First-principles data

- As4Cu2Sr3Zn2 (P-3m1), neutral Cu on the As site (Cu(As)) (3-fold site), 33-atom cell: HSE06 density of electronic states g(E) within roughly 0.4 eV on either side of the Fermi level 0.175 states/eV per atom
- Se3Te3TiZr2 (Cm): HSE06 calculated band gap 0.00 eV
- CdMg2Te3 (Cc), substitutional I on the Te site (I(Te)) (site 1 of 3), 1 in 18: r2SCAN+D3(BJ) (remark: doubtful: it includes the strain energy of another functional's geometry) substitution energy 1.27 eV
- Zr2ZnAl (I4/mmm), (100) surface, 4.3 Å film: r2SCAN+SOC work function 3.56 eV